First-principles data

Crystal; Symmetry; Case; Theory; Remark; Result; experiment
YAlN2; P-6m2; -; PBE+D3(BJ)-ATM+SOC; doubtful; hole mass (harmonic mean over directions) 0.217 m_e; -
Hf2S6Ti; -; ultrathin sheet; LDA; -; theoretical smallest direct gap 0.429 eV; -
half-Heusler LiMgBi; F-43m; -; PBEsol; -; theoretical band gap 0.49 eV; band gap = 0.4 eV (antifluorite type)
rhombohedral Ni4Pd; R-3m, #166; no spin; PBEsol; -; "lattice constant a 2.546 Å; density 9.997 g/cm³; mean distance to the nearest neighbour 2.445 Å"; -
Al2AsSb; Cm; Cm order with 44% unlike pairs; PBE; -; volume 26.7 Å³/atom; -
rhombohedral AlTa; R-3m, #166; -; PBE; -; bulk modulus 150 GPa; -
orthorhombic Cd2MgO4Sn; Amm2, #38; -2% uniaxial strain along [010]; r2SCAN+D3(BJ); -; "longest distance from Mg to its first shell of neighbours 2.042 Å; mean transverse strain 0.518 %"; -
trigonal CoGe6NiRu; P3m1, #156; -; r2SCAN; -; density of states within about 0.2 eV of the Fermi level 0.407 states/eV per atom; -